Computed values

Compound & Case & Functional & Remark & Result \\
\hline
α-quartz SiO2(10-10) with 7.6 vicinal silanols per nm² & reaction O-H* + SiMe3(NMe2) → O-SiMe3* + HNMe2 (first ligand exchange), 1.31 nm² cell & HSE06-D3(BJ)//r2SCAN+rVV10 & r2SCAN+rVV10 missed its lab check on barriers; a barrierless path may exist; a higher saddle may lie on the way; a lower path may exist; other bonds change too; the saddle covers only a later part of the step & ΔE‡_rev (adsorbed products) 1.81 eV; energetic span of the reaction path, desorption included (largest rise from any state to a later one) 1.00 eV \\
otherwise clean Si(001)-2×1 with its in-plane lattice constant strained by +3.0% & reaction PH2* → PH* + H* (decomposition of an adsorbed fragment; the group's H moves to a surface Si atom that is two bonds from its site, and its P atom bonds to a surface Si atom that is two bonds from its site) at the two atoms of one dimer (Si-PH2 and Si-H), 2.51 nm² cell & RPBE//r2SCAN+rVV10 & r2SCAN+rVV10 missed its lab check on barriers; a bare dimer is flat rather than buckled in some state; a spin crossing wasn't calculated; a structure isn't fully relaxed; its electronic state is in doubt; on this stretched face a flat dimer may be lower & reverse barrier 1.21 eV \\